DFT results

Formula & System & Method & Remark & Lower bound on the orders of magnitude by which uptake is faster on Ru(0001) than on SiOCH at 250 °C & Lower bound on the orders of magnitude by which uptake is faster on Ru(0001) than on SiOCH at 350 °C & Upper estimate of log10 of the uptake rate on Ru(0001) relative to SiOCH at 250 °C & Upper estimate of log10 of the uptake rate on Ru(0001) relative to SiOCH at 350 °C \\
\hline
bare Ru(0001) versus methylated amorphous SiO2 (a model of SiOCH), with 2.8 Si-CH3 and 1.4 OH per nm² & initial uptake of tricarbonyl(2,3-dimethylbutadiene)ruthenium after the inhibitor trimethoxy(propyl)silane (100 Pa; a full layer wherever it stays), at 10 Pa precursor & transition-state theory on r2SCAN+rVV10 (no better than guessing on published processes) & this method missed its lab check on sticking probabilities; first steps on ideal surfaces, not a film's selectivity; one patch of a glass that a learned potential made; the limits are for a further step that takes 1 s or no time; the slab may have a lower form; this approach missed its lab check on selectivity; uptake on Ru(0001) may be too high; uptake on SiOCH may be too low & -3.9 & -3.3 & -2.2 & -0.6 \\